| crystal | system | method | remark | change in apparent activation energy relative to the clean surface, both measured from the gas phase [eV] |
|---|---|---|---|---|
| reaction Rh(MeCp)(chd)* → Rh(cyclo[C(CH2)CHCHCHCH])(chd)* + H* on Rh(111) precovered with 7.6 O per nm² | 1.57 nm² cell, chd: 1,3-cyclohexadiene | optB88-vdW//rev-vdW-DF2 | the same calculation in rev-vdW-DF2 missed its lab check on clean surfaces' barriers; the layer has a lower arrangement that the search missed; the barrier may be too high, as the path starts above the reactants' lowest state; the layer rearranges into a higher form than its reference, and a lower one may exist; the search may have missed a lower arrangement of the layer; it binds differently on the clean surface | 0.68 |
| reaction H2* + I* → HI* + H* on Al-terminated Al3Ta(110) precovered with 6.5 I per nm² | 1.4 nm² cell | optB88-vdW//rev-vdW-DF2 | the same calculation in rev-vdW-DF2 missed its lab check on clean surfaces' barriers; the layer has a lower arrangement that the search missed; the layer rearranges into a higher form than its reference, and a lower one may exist; only an estimate, as no saddle converged | 0.98 |
| elementary step Si₃H₈* → SiH₃SiH₂SiH₂* + H* on the Si termination of tetragonal MoSi₂(112) at 5.6 nm⁻² I precoverage | 1.24 nm² cell | optB88-vdW//rev-vdW-DF2 | the same calculation in rev-vdW-DF2 missed its lab check on clean surfaces' barriers; the barrier may be far too high, as the path may not begin at the reactant's lowest pose; the surface itself rearranges; the layer rearranges into a higher form than its reference, and a lower one may exist; the search may have missed a lower arrangement of the layer; it binds differently on the clean surface | 0.90 |
| N₂O* dissociation to NO* and N* on Ru(0001) with 1.9 preadsorbed methylcyclopentadienyl groups per nm² | 1.59 nm² cell | RPBE//rev-vdW-DF2 | the clean surface's value is doubtful; the clean surface's cell may differ in width | 0.02 |
| the reaction SiHCl3* → SiHCl2* + Cl* on Si-terminated C54-TiSi2(111) precovered with 10.3 Cl per nm² | 1.36 nm² cell | rev-vdW-DF2 | this method missed its lab check on clean surfaces' barriers; the layer has a lower arrangement that the search missed; the surface itself rearranges; counts from the reactant's rearranged layer; the top may be too high, as its layer is in a higher form than the reactant's; may include a further rebuilding of the surface; the clean surface's value is doubtful | 1.63 |
| reaction Ir(cod)(Cp)* → Ir(cyclo[CCH2CH2CHCHCH2CH2CH])(Cp)* + H* on Ir(111) precovered with 5.6 NH per nm² | 1.61 nm² cell, cod: 1,5-cyclooctadiene | r2SCAN+rVV10//rev-vdW-DF2 | the same calculation in rev-vdW-DF2 missed its lab check on clean surfaces' barriers; the layer has a lower arrangement that the search missed; the layer rearranges into a higher form than its reference, and a lower one may exist; the search may have missed a lower arrangement of the layer; it binds differently on the clean surface | 1.31 |
| reaction H₂* + Cl* → HCl* + H* on Ni/Si-terminated NiSi(111) precovered with 6.9 Cl per nm² | 1.16 nm² cell | r2SCAN+rVV10//rev-vdW-DF2 | the same calculation in rev-vdW-DF2 missed its lab check on clean surfaces' barriers | 0.62 |
| elementary step WBr₅* → WBr₄* + Br* on the Si termination of tetragonal WSi₂(112) at 6.4 nm⁻² Cl precoverage | 1.24 nm² cell | rev-vdW-DF2 | this method missed its lab check on clean surfaces' barriers; the layer has a lower arrangement that the search missed; the surface itself rearranges; the layer rearranges into a higher form than its reference, and a lower one may exist; may include a further rebuilding of the surface; it binds differently on the clean surface | 2.81 |
| reaction Ni(CH2CHCH2)(Cp)* → Ni(CH2CHCH)(Cp)* + H* on Ni-terminated δ-Ni2Si(100) (axes b < a < c) precovered with 7.6 H per nm² | 1.05 nm² cell | r2SCAN+rVV10//rev-vdW-DF2 | the same calculation in rev-vdW-DF2 missed its lab check on clean surfaces' barriers; the barrier may be too high, as the path starts above the reactants' lowest state; the layer rearranges into a higher form than its reference, and a lower one may exist; it binds differently on the clean surface | 1.87 |
| NH₃* → NH₂* + H* on ethylbenzene-precovered Mo(321) (1.2 molecules/nm²) | 1.67 nm² cell, PhEt: ethylbenzene | r2SCAN+rVV10//rev-vdW-DF2 | the same calculation in rev-vdW-DF2 missed its lab check on clean surfaces' barriers; the clean surface's cell may differ in width | 0.10 |
| reaction Ru(C6H6)(chd)* → Ru(chd)* + C6H6* on Al-terminated RuAl(100) precovered with 22.3 Ru per nm² | 1.61 nm² cell, chd: 1,3-cyclohexadiene | r2SCAN+rVV10//rev-vdW-DF2 | the same calculation in rev-vdW-DF2 missed its lab check on clean surfaces' barriers; the saddle has no imaginary mode on a rigid slab; the program warned about an electronic state; the search may have missed a lower arrangement of the layer; an earlier saddle may be higher; it binds differently on the clean surface; the clean surface's value is doubtful | -7.78 |
| the reaction Si3H8* → SiH3SiHSiH3* + H* on Si-terminated TaSi2(10-12) precovered with 11.8 Si per nm² | 1.53 nm² cell | rev-vdW-DF2 | this method missed its lab check on clean surfaces' barriers; it binds differently on the clean surface | 0.68 |
| reaction Co(acac)3* → Co(CH3C(O)CHC(CH2)O)(acac)2* + H* on Si-terminated CoSi2(111) precovered with 4.0 I per nm² | 1.49 nm² cell, acac: acetylacetonate | rev-vdW-DF2 | this method missed its lab check on clean surfaces' barriers; it binds differently on the clean surface | 0.59 |
| Si₂H₆* → 2 SiH₃* on Si-terminated Mo₃Si(110) with 8.9 nm⁻² of preadsorbed Si | 1.35 nm² cell | optB88-vdW//rev-vdW-DF2 | the same calculation in rev-vdW-DF2 missed its lab check on clean surfaces' barriers; it binds differently on the clean surface; the clean surface's value is doubtful | 1.77 |
| the reaction H2* → 2 H* on Al-terminated Al3Ti(110) precovered with 21.4 H per nm² | 1.4 nm² cell | rev-vdW-DF2 | this method missed its lab check on clean surfaces' barriers; the barrier may be too high, as the path starts above the reactants' lowest state; the layer rearranges into a higher form than its reference, and a lower one may exist; DFT didn't follow the whole path; the clean surface's value is doubtful; it binds differently on the clean surface | 1.04 |